* B₄As₃P [No. 186]: Hartree-Fock (remark: doubtful: it includes the strain energy of another functional's geometry) BP–BAs mixing energy (P63mc endmembers as reference) 7.496 meV/atom